Computed values

| crystal | case | theory | remark | result |
|---|---|---|---|---|
| chlorine-passivated Si(100)-2×1 surface with one chlorine atom on each dimer atom | etch step Cl2(g) → Cl (on a further Si) + Cl (on a further Si and its neighbour Si), with the surface's Si-Si parted (the first reaction of Cl2 near the C-Si dimer bond of (*Si)2(*SiCl)CCl; C in place of the reacting Si atom), simulation cell of 1.18 nm² | rev-vdW-DF2//r2SCAN+rVV10 | r2SCAN+rVV10 missed its lab check on barriers; a higher saddle may lie on the way; a lower path may exist; another bond may react more easily | activation barrier (from the adsorbed state) 0.29 eV; transition-state energy (relative to the separated reactants) 0.11 eV; reverse barrier 1.48 eV; overall barrier (largest rise from any state to a later one) 0.29 eV |
| fluorine-passivated Ge(100)-2×1 surface with one fluorine atom on each dimer atom | etch step (*Ge)2(*GeF)GeF + H2O(g) → (*Ge)2GeF(OH) + *GeHF (H2O breaking the Ge-Ge dimer bond), simulation cell of 1.28 nm² | rev-vdW-DF2//r2SCAN+rVV10 | r2SCAN+rVV10 missed its lab check on barriers | activation barrier (from the adsorbed state) 0.75 eV; transition-state energy (relative to the separated reactants) 0.11 eV; reverse barrier 0.71 eV |
| bare GaAs(110) | etch step CH3F(g) → CH3 (on 1 As) + F (on 1 Ga) (CH3F breaking its C-F bond), 1.35 nm² cell | RPBE//r2SCAN+rVV10 | not checked against measurements | activation barrier (from the adsorbed state) 0.91 eV; transition-state energy (relative to the separated reactants) 0.97 eV; reverse barrier 1.84 eV; overall barrier (largest rise from any state to a later one) 0.97 eV |
| vitreous SnO2 | reaction Sn-O + NH3 → Sn-NH2 + H-O of one molecule with one Sn-O bond, for one 2.05 Å Sn–O bond chosen for its low-energy transition state, attacked Sn coordinated by 5 O, leaving O by 3 Sn, Sn–O–Sn angles 106° and 126° to that bond | rev-vdW-DF2 on r2SCAN+rVV10 geometries | barely checked against measurements; a learned potential made the glass; other bonds change too; probably about 0.2 eV too low, to judge by coupled cluster on molecules; the search is unsure in glasses with a metal; includes the molecule's move from another atom, where it may react more easily; the attacked bond doesn't fully break | activation barrier (from the molecule's lowest state beside the bond) 0.44 eV |
| otherwise H-saturated Ge(001)(2×1) | reaction SiH2Cl2(g) → SiHCl2* + H* (dissociative adsorption; SiHCl2 goes to the Sn atom and H to the Ge atom) at the two atoms of one dimer (bare Ge and bare Sn), A = 2.56 nm² per surface cell | HSE06-D3(BJ)//r2SCAN+rVV10 | r2SCAN+rVV10 missed its lab check on barriers; one fragment hasn't reached its own site; the saddle may be that of another motion | activation barrier (from an intermediate) 0.62 eV; transition-state energy (relative to the separated reactants) -0.07 eV; overall barrier (largest rise from any state to a later one) 0.62 eV |
| clean InAs(110) surface | reaction H2Se(g) → SeH* + H* (dissociative adsorption; SeH goes to the In atom and H to the As atom) at two bonded surface atoms (bare In and bare As), A = 1.57 nm² per surface cell | r2SCAN+rVV10 | this method missed its lab check on barriers | activation barrier (from the adsorbed state) 0.76 eV; transition-state energy (relative to the separated reactants) -0.07 eV; reverse barrier 1.00 eV |
| bare (0001) surface of β-Si3N4 | etch step Br2(g) → Br (on 1 N and 1 Si) + Br (on 1 Si) (Br2 breaking its Br-Br bond), simulation cell of 1.50 nm² | HSE06-D3(BJ)//r2SCAN+rVV10 | not checked against measurements; a lower path may exist; the surface is metastable, as it has a lower form | activation barrier (from the adsorbed state) 0.54 eV; transition-state energy (relative to the separated reactants) -0.92 eV; reverse barrier 0.89 eV |
| Re(0001) bearing 3.8 terrace F per nm² | etch step *ReF4 + *F → ReF5(g) (the Re is an adatom, and takes F from the terrace), surface area of 1.05 nm² per cell | r2SCAN+rVV10 | not checked against measurements | activation barrier 1.01 eV; reverse barrier (from the adsorbed products) 0.05 eV |